Calculated properties

HSE06 + transition-state theory with a kT/h prefactor run on an As dangling bond (backed by three Ga) near the interface of HfO2 on GaAs(110), 1.2 Å into the GaAs from interface 2, the lower (110) face of GaAs against HfO2, total charge +1, reaction: among the atoms of As-H + H on an anion, a step that breaks As-H and O-H and forms As-H and As-H (remark: one path at one site in one model; a more direct path may be much lower; not checked against measurements) finished: log10 of the zero-point-corrected forward rate per second (at 125 °C) = -5.5, log10 of the zero-point-corrected forward rate per second (at 400 °C) = 2.2
HSE run on α-Al2O3 (space group R-3c), Zr on Al's site, in its lowest form at each charge (remark: the supercell may bias an open shell's anisotropy; not checked against measurements) finished: transition level above the valence band top at a hydrostatic volume change of -1.5% (0/-1) = 7.445 eV, transition level above the valence band top at a hydrostatic volume change of +1.5% (0/-1) = 7.323 eV, transition level above the valence band top at -2% biaxial strain in the (001) plane (0/-1) = 7.452 eV, transition level above the valence band top at +2% biaxial strain in the (001) plane (0/-1) = 7.103 eV, transition level above the valence band top at -1% strain under uniaxial stress along [100] in the most favourable orientation (0/-1) = 7.403 eV, transition level above the valence band top at +1% strain under uniaxial stress along [100] in the most favourable orientation (0/-1) = 7.338 eV
LAK run on LiB (space group P63/mmc), r2SCAN structure (remark: the lattice has imaginary phonons at 295 K in one or more functionals) finished: product ρλ of resistivity and mean free path (constant mean free path, along a) = 65.8 ×10⁻¹⁶ Ω m², product ρλ of resistivity and mean free path (constant mean free path, along c) = 7.15 ×10⁻¹⁶ Ω m², product ρλ of resistivity and mean free path (constant mean free path, from the conductivity's mean over directions) = 17.6 ×10⁻¹⁶ Ω m²
r2SCAN+rVV10 run on clean RuAl(110), surface Ru atom (bonded to 6 Al and 4 Ru, and to C of the adsorbate; 0.1 Å above the adsorbate-free surface's top heavy atom; one of 2 alike) beside intact adsorbed thiophene, adsorbate coverage of 1.00 per nm² (remark: at best metastable, as a reacted form is lower) finished: shortest bond length Ru-Al = 2.55 Å, longest bond length Ru-Al = 2.64 Å, shortest bond length Ru-Ru = 2.93 Å, longest bond length Ru-Ru = 3.08 Å, bond length Ru-C (to the adsorbate) = 2.15 Å
GGA-PBEsol run on diamond (C), diffusion of interstitial H, path: the lowest for long-range travel, charge +1 (remark: the same calculation in r2SCAN missed its lab check) finished: lowest principal value of the saddle's elastic dipole less the ground state's orientation average (positive if it expands the crystal) = -3.9 eV, middle principal value of the saddle's elastic dipole less the ground state's orientation average (positive if it expands the crystal) = -2.1 eV, highest principal value of the saddle's elastic dipole less the ground state's orientation average (positive if it expands the crystal) = 0.1 eV
HSE run on wurtzite CdSe, Al_Cd defect, μi = μi(pure element) for every species (remark: not checked against measurements) finished: formation energy with Fermi level in mid gap = -1.06 eV, most stable charge with Fermi level in mid gap = 1 e, formation energy with Fermi level at valence band top (charge +1) = -1.85 eV
r²SCAN run on Al adatom on Al-terminated D023 Al3Zr(112), unreconstructed, termination with the lowest surface energy (remark: not checked against measurements; may include the magnetism of the slab's underside) finished: Vineyard attempt frequency (along [-110]) = 66 THz, magnitude of the saddle's imaginary frequency (along [-110]) = 0.9 THz
r2SCAN-D4//ωB97X-D3(BJ) run on gas-phase diatomic ICl dissociating to I + Cl (remark: not checked against measurements) finished: bond dissociation energy at 0 K = 2.11 eV